DFT results

Task: estimate the DFT-HSE06 result for Ag$_{6}$TiF$_{12}$ (R$\bar{3}$).
Answer: calculated bandgap 0.00 eV

Q: What does r2SCAN+U give for LiNiOF$_{2}$ (P2$_{1}$/c)?
A: The effective electron mass in the b direction is 3.9 m_0, the effective electron mass at 3° to the a direction is 4.2 m_0 and the m$_{e}$* at 3° from the ab-plane normal is 24 m_0.

Task: estimate the DFT-HSE06 result for Ti2VO6 (Pnnm).
Answer: maximum absolute local magnetic moment on V (atomic-sphere integration) 0.76 Bohr magnetons

Task: estimate the DFT-r2SCAN result for MgIn$_{6}$Sn$_{2}$ (P$\bar{3}$m1).
Answer: DOS at the Fermi level 0.33 per eV per atom

Q: What does DFT-r2SCAN give for Zn$_{3}$MnCr$_{8}$Se$_{16}$ (R3m)?
A: The K/μ is 2.20, the longitudinal acoustic velocity is 4.79 km/s, the transverse speed of sound is 2.55 km/s, the average acoustic velocity is 2.85 km/s, the T$_{Debye}$ is 307 K and the minimum phonon thermal conductivity is 0.72 W/m·K.

Q: What does DFT-r2SCAN give for IrZn$_{3}$ (Pmmn)?
A: The B$_{0}$ is 154 GPa.

Task: estimate the DFT-r2SCAN result for LaPtZnGa$_{2}$ (Imm2).
Answer: N_5d(E$_{F}$) of La in states/(eV·La atom) 0.72, N_4f(E$_{F}$) of La in states/(eV·La atom) 0.097, N_5d(E$_{F}$) of Pt in states/(eV·Pt atom) 0.25, N_3d(E$_{F}$) of Zn in states/(eV·Zn atom) 0.012, N_4s(E$_{F}$) of Ga in states/(eV·Ga atom) 0.042 and N_4p(E$_{F}$) of Ga in states/(eV·Ga atom) 0.35

Task: estimate the r2SCAN+rVV10 result for AsO$_{2}$ (P$\bar{1}$).
Answer: rigidity modulus 24.2 GPa, Young modulus 59.2 GPa, Poisson ratio 0.22, density ρ 4.50 g/cm3, modulus of hydrostatic compression 27.5 GPa and universal elastic anisotropy index 4.1

Q: What does DFT-r2SCAN give for LaPd7P2 (I4/mmm)?
A: The DOS at the Fermi level is 0.45 per eV per atom.

Q: What does DFT-r2SCAN give for LaRh$_{2}$As (Cmcm)?
A: The single-crystal elastic constant C44 is 49.4 GPa, the single-crystal elastic constant C55 is 71.2 GPa and the single-crystal elastic constant C66 is 44.2 GPa.

Task: estimate the DFT-r2SCAN result for EuNi2 (Fd-3m).
Answer: average Bader volume per Eu atom 17.1 Å^3 and average Bader volume per Ni atom 14.9 Å^3

Q: What does DFT-r2SCAN give for TiMo$_{2}$Ga (Ama2)?
A: The average interband ε₂ between 800 and 2500 nm is 50.

Task: estimate the DFT-r2SCAN result for Ba$_{4}$Ag$_{2}$O (I4/mmm).
Answer: average Bader volume per Ba atom 32.4 Å^3, average Bader volume per Ag atom 50.1 Å^3 and average Bader volume per O atom 17.4 Å^3

Q: What does r2SCAN+rVV10 give for Ag$_{3}$TcBr$_{6}$Cl$_{2}$ (C2/m)?
A: The absolute value of eQV_zz/h at the chlorine nucleus is 28.3 MHz and the Cl NQR frequency ν$_{NQR}$ (highest line) is 15.1 MHz.

Q: What does DFT-r2SCAN give for SrCoAs2 (Cmcm) (remark: With all its spins parallel, the crystal lies 9.9 meV per spin above this order in r2SCAN, which is far less than in the model. So its spins don't follow the model, and none of these values can be relied on)?
A: The mean local plus induced spin moment per Co atom is 0.80 Bohr magnetons.

Task: estimate the r2SCAN+rVV10 result for Cs$_{4}$AgSb$_{2}$Cl$_{12}$ (R$\bar{3}$m).
Answer: optical reflectivity R at 450 nm 13 %, optical reflectivity R at 550 nm 10 %, optical reflectivity R at 633 nm 7 % and optical reflectivity R at 650 nm 6 %

Task: estimate the r2SCAN+rVV10 result for K$_{2}$OsCOBr$_{5}$ (Pnma).
Answer: single-crystal elastic constant C44 7.0 GPa, single-crystal elastic constant C55 5.2 GPa and single-crystal elastic constant C66 4.8 GPa

Q: What does r2SCAN+rVV10 give for CsNaZnS$_{2}$ (C2/c)?
A: The cell volume per atom is 25.8 Å³/atom.

Q: What does DFT-r2SCAN give for Ti$_{4}$Co$_{2}$In$_{5}$ (P2/m)?
A: The formation energy from the elements is -0.29 eV/atom.

Task: estimate the r2SCAN+rVV10 result for RbYGeS3 (P21/m).
Answer: d$_{NN}$(Ge–S) 2.31 Å, d$_{NN}$(Y–S) 2.70 Å and d$_{NN}$(Rb–S) 3.32 Å

Task: estimate the DFT-r2SCAN result for ScTaAl$_{2}$ (P4/mmm).
Answer: interband part of Im ε(ω) at a photon energy of 0.5 eV 52, interband part of Im ε(ω) at a photon energy of 0.75 eV 47, interband part of Im ε(ω) at a photon energy of 1 eV 33, interband part of Im ε(ω) at a photon energy of 1.25 eV 23, interband part of Im ε(ω) at a photon energy of 1.5 eV 21 and interband part of Im ε(ω) at a photon energy of 2 eV 21

Task: estimate the DFT-r2SCAN result for Y2AuZn16 (R3m).
Answer: average Bader volume per Y atom 16.3 Å^3, average Bader volume per Au atom 21.8 Å^3 and average Bader volume per Zn atom 15.1 Å^3

Q: What does r2SCAN+U shifted to the HSE06 gap give for TlCeMgCl6 (P-31c)?
A: The direct absorption onset at α = 1 μm⁻¹ is 6.22 eV, the calculated offset of the absorption onset above the band gap is 1.40 eV, the direct absorption onset at α = 10 μm⁻¹ is 7.87 eV, the coefficient of direct absorption for 589 nm light is 0.00 per μm and the η$_{max}$ of an ideal 0.5 μm thick solar cell (direct transitions only) is 0.0 %.

Q: What does r2SCAN+U give for Cu$_{5}$SnO$_{4}$(BO$_{3}$)$_{2}$ (P2$_{1}$/c)?
A: The occupation n_2p per B atom is 1.0, the occupied B 2p band centre relative to the VBM is -5.25 eV, the occupation n_2p per O atom is 5.1 and the occupied O 2p band centre relative to the VBM is -3.54 eV.